formula & symmetry & case & theory & remark & formation energy [eV/atom] & experimental value \\
\hline
InGaAlP₃ & #44 & - & PBE+D3 & doubtful: it includes the strain energy of another functional's geometry & -0.43 & - \\
MoSiC₂ & #186 & - & SevenNet-l3i5 (machine-learned potential) & - & 0.20 & - \\
ordered Zn₂Sn₀.₅Si₀.₅O₄ & #82 & - & PBE & doubtful: it includes the strain energy of another functional's geometry & -1.60 & - \\
Nb4AsP3 & C2 & - & PET-OMAD-S (machine-learned potential) & - & -1.00 & - \\
SnPtSe4 & - & sheet & r2SCAN & doubtful: it includes the strain energy of another functional's geometry & -0.43 & - \\
AgInBi₂ & #71 & - & PBEsol+D3(BJ) & doubtful: it includes the strain energy of another functional's geometry & 0.15 & - \\
Ti₂HfCN₂ & #156 & - & PBE & - & -1.47 & - \\
YZnSi & #189 & - & PBEsol & - & -0.59 & - \\
Cd₂AsBr & #160 & - & r2SCAN & doubtful: it includes the strain energy of another functional's geometry & -0.47 & - \\
SnCdO₂ & #11 & - & LDA & doubtful: it includes the strain energy of another functional's geometry & -1.19 & - \\
LiAlTaP₃ & #40 & - & PET-MAD-S 1.6 (machine-learned potential) & - & -0.44 & - \\
beta-InSe & P63/mmc & - & PBE+D3(BJ) & - & -0.48 & InSe (rhombohedral, R3m): formation enthalpy = -118 kJ/mol, or -0.6115 eV/atom (298 K) \\
Hf₂TiCN₂ & #164 & - & TPSS & doubtful: it includes the strain energy of another functional's geometry & -1.59 & - \\
ordered Cd₀.₅Zn₀.₅Se & #160 & - & WC & - & -0.59 & - \\
LaNi₂Ge₂ & #139 & - & PBEsol & - & -0.73 & - \\
ordered CoPtGe₀.₅Si₁.₅ & #6 & - & PBEsol & - & -0.65 & - \\